Task: estimate the HSE06 hybrid DFT result for a Bi dopant on a Sb site in In2Al2As3Sb (#156) (sublattice concentration 1/4).
Answer: energy of substitution 0.58 eV

Task: estimate the DFT-LDA result for a neutral Mg-on-Zn antisite in Mg7Zn (P-6m2) (48-atom cell, Zn-rich) (remark: doubtful: it includes the strain energy of another functional's geometry).
Answer: energy of formation -0.26 eV